First-principles data

formula  symmetry  theory  result
MgGa2SiN4  I-42m  r2SCAN meta-GGA  band gap pressure coefficient 42.1 meV/GPa; computed dE_g/d ln V -8.17 eV; computed dE_g^dir/d ln V -8.12 eV; bulk modulus 194 GPa
monoclinic strontium palladium arsenide (Sr2PdAs2)  C2/m, #12  r2SCAN+rVV10  ωp 2.42 eV; rms Fermi velocity ⟨v_F²⟩^(1/2) 3.60 ×10⁵ m/s; interconnect figure of merit ρλ 34.6 ×10⁻¹⁶ Ω m²; lowest plasma frequency ωp 0.94 eV; maximum plasma energy ħω_p 3.67 eV; ρλ product along the best axis 17.7 ×10⁻¹⁶ Ω m²
tetragonal Hf-Cu-Zn compound HfCu2Zn4  I4/mmm, #139  r2SCAN meta-GGA  G 54.5 GPa; Young's modulus 143 GPa; Poisson ratio (ν) 0.31; mass per unit volume 9.55 g/cc; bulk modulus 128 GPa; universal anisotropic index 0.40
tetragonal HfZrO4 (HZO)  I41md, #109  r2SCAN shifted to the HSE06 gap  static refractive index n(0) 2.13; optical permittivity ε_opt 4.54; real refractive index (589 nm) 2.17; Δn (long-wavelength limit) 0.096; birefringence at 589 nm 0.103; Vd 45
Ti2Pd9Au  P4/mmm  r2SCAN meta-GGA  ε2 at 3 eV excluding the intraband (Drude) term 21; ε2 at 5 eV excluding the intraband (Drude) term 5.9
CuMo2O7  P2/c  r2SCAN meta-GGA  m* of holes at 3° from the a-axis 43 m_e
monoclinic Mg-In-Sn compound MgIn4Sn  C2/c, #15  r2SCAN meta-GGA  ε2 at 0.5 eV excluding the intraband (Drude) term 223; ε2 at 0.75 eV excluding the intraband (Drude) term 122; ε2 at 1 eV excluding the intraband (Drude) term 78; ε2 at 1.25 eV excluding the intraband (Drude) term 56; ε2 at 1.5 eV excluding the intraband (Drude) term 41; ε2 at 2 eV excluding the intraband (Drude) term 19
orthorhombic La-Pt-Zn compound LaPt4Zn  Cmmm, #65  r2SCAN meta-GGA  ΔEf -0.91 eV per atom
Sm2O2Se  P-3m1  r2SCAN meta-GGA  effective mass of electrons 0.63 m_e
orthorhombic rubidium gold neptunium selenide (RbAuNpSe3)  Cmcm, #63  r2SCAN+rVV10 shifted to the HSE06 gap  static refractive index n(0) 2.68; optical permittivity ε_opt 7.21; real refractive index (589 nm) 2.91; Δn (long-wavelength limit) 0.450; birefringence at 589 nm 0.849; energy at which direct absorption first reaches 1 per micrometre 1.72 eV
triclinic C8H6O2N2S4  P-1, #2  r2SCAN+rVV10  average Bader volume of C 8.4 Å³; average Bader volume of H 6.0 Å³; average Bader volume of O 17.7 Å³; average Bader volume of N 10.9 Å³; average Bader volume of S 26.1 Å³
SrLa2F8  Cm  r2SCAN meta-GGA  ΔEf -4.36 eV per atom